clean (010) face of orthorhombic NiSi (Pnma, shortest axis b), surface Ni atom (bonded to 4 Si, and to Cl of the adsorbate; 0.2 Å above the adsorbate-free surface's top heavy atom; one of 2 alike) beside intact adsorbed SiH2Cl2, θ = 0.89 nm⁻²
functional: r2SCAN+rVV10
remark: the thin slab distorts; the surface is metastable, as it has a lower form; at best metastable, as a reacted form is lower
minimum Ni–Si bond length: 2.24 Å
d_max(Ni–Si): 2.37 Å
Ni–Cl bond length to the adsorbate: 2.33 Å